Computed values

MgGa<sub>2</sub>GeN<sub>4</sub> (I-42m, No. 121) | HSE06 with spin-orbit coupling where it matters, at 300 K | electron density-of-states effective mass (HSE06) 0.22 mₑ
cadmium gallate (CdGa<sub>2</sub>O<sub>4</sub>) (R-3m, No. 166) | HSE06 with spin-orbit coupling where it matters, at 300 K | electron density-of-states effective mass (HSE06) 0.26 mₑ
CrVO4-type indium phosphate, carriers: electrons | HSE06 with spin-orbit coupling where it matters, at 300 K | electron density-of-states effective mass (HSE06) 0.39 mₑ
BaGeSiO<sub>5</sub> (P2<sub>1</sub>2<sub>1</sub>2<sub>1</sub>, No. 19), carriers: electrons | HSE06 with spin-orbit coupling where it matters, at 300 K | electron density-of-states effective mass (HSE06) 0.51 mₑ
beryllium silicon nitride (BeSiN<sub>2</sub>) (Pbam, No. 55) | HSE06 with spin-orbit coupling where it matters, at 300 K | electron density-of-states effective mass (HSE06) 0.79 mₑ
yttrium arsenate (YAsO<sub>4</sub>) (P2<sub>1</sub>/c, No. 14), carriers: electrons | HSE06 with spin-orbit coupling where it matters, at 300 K | electron density-of-states effective mass (HSE06) 0.47 mₑ
Ruddlesden-Popper strontium orthotitanate (I4/mmm, No. 139) | HSE06 with spin-orbit coupling where it matters, at 300 K | electron density-of-states effective mass (HSE06) 1.82 mₑ
Ga<sub>4</sub>Ge<sub>3</sub>O<sub>12</sub> (P2/m, No. 10) | HSE06 with spin-orbit coupling where it matters, at 300 K | electron density-of-states effective mass (HSE06) 0.29 mₑ
Mg<sub>4</sub>ZnO<sub>5</sub> (Cmc2<sub>1</sub>, No. 36) | HSE06 with spin-orbit coupling where it matters, at 300 K | electron density-of-states effective mass (HSE06) 0.36 mₑ
Al2Ge2O7 (Fdd2) | HSE06 with spin-orbit coupling where it matters, at 300 K | electron density-of-states effective mass (HSE06) 0.39 mₑ
gallium arsenate (GaAsO<sub>4</sub>) (I-4, No. 82) | HSE06 with spin-orbit coupling where it matters, at 300 K | electron density-of-states effective mass (HSE06) 0.50 mₑ
Ca<sub>3</sub>MgCdO<sub>5</sub> (P3m1, No. 156) | HSE06 with spin-orbit coupling where it matters, at 300 K | electron density-of-states effective mass (HSE06) 0.51 mₑ
Zn4Be6Ge3Si7N20 (Pc) | HSE06 | electron density-of-states effective mass (HSE06) 0.39 mₑ | electron complexity factor (HSE06) 0.9 | effective mass m* of electrons along the axis of smallest mass from the HSE06 hybrid functional 0.39 mₑ | effective mass m* of electrons along the axis of largest mass from the HSE06 hybrid functional 0.43 mₑ | smallest HSE06-calculated vertical energy difference between the electron band and the next band near the CB edge 0.15 eV | assured Fermi surface complexity factor for electrons from HSE06 0.9
Ga<sub>2</sub>Si<sub>2</sub>O<sub>7</sub> (C2/c, No. 15), carriers: electrons | HSE06 with spin-orbit coupling where it matters, at 300 K | electron density-of-states effective mass (HSE06) 0.41 mₑ
LaAuO<sub>2</sub> (R-3m, No. 166) | HSE06 with spin-orbit coupling where it matters, at 300 K | electron density-of-states effective mass (HSE06) 1.10 mₑ
Sr<sub>2</sub>(AsO<sub>4</sub>)Cl (Cmce, No. 64) | HSE06 with spin-orbit coupling where it matters, at 300 K | electron density-of-states effective mass (HSE06) 0.44 mₑ
barium pyroarsenate (Ba<sub>2</sub>As<sub>2</sub>O<sub>7</sub>) (P-1, No. 2) | HSE06 with spin-orbit coupling where it matters, at 300 K | electron density-of-states effective mass (HSE06) 0.48 mₑ
Cd(ClO<sub>4</sub>)<sub>2</sub> (Pa-3, No. 205), carriers: electrons | HSE06 with spin-orbit coupling where it matters, at 300 K | electron density-of-states effective mass (HSE06) 0.48 mₑ
magnesium metastannate (MgSnO<sub>3</sub>) (R3c, No. 161) | HSE06 with spin-orbit coupling where it matters, at 300 K | electron density-of-states effective mass (HSE06) 0.32 mₑ
tin(IV) sulfate (Sn(SO<sub>4</sub>)<sub>2</sub>) (Pc, No. 7), carriers: electrons | HSE06 with spin-orbit coupling where it matters, at 300 K | electron density-of-states effective mass (HSE06) 0.58 mₑ